Calculated properties

Formula  Space group  System  Functional  ¹⁴N principal hyperfine coupling constant (smallest in magnitude) [MHz]  Intermediate-magnitude principal value of the ¹⁴N hyperfine tensor [MHz]  Largest-magnitude principal value of the ¹⁴N hyperfine tensor [MHz]  Core-polarization correction to the ¹⁴N Fermi-contact hyperfine coupling [MHz]
cubic BN  -  Cr replacing B, charge -2, spin 5/2, about Td symmetry, nucleus: N with 4 B at 1.55 to 1.59 Å, 3.0 Å from the atom with the most spin, mean of 12 alike  HSE06 hybrid DFT  1.44  1.44  2.10  -0.03
wurtzite AlN  P63mc  Co on Al's site, charge +1, spin 5/2, about C3v symmetry, nucleus: N with 4 Al at 1.88 to 1.91 Å, 3.08 Å from the atom with the most spin  HSE06 hybrid DFT  -0.08  -0.51  -0.51  -0.05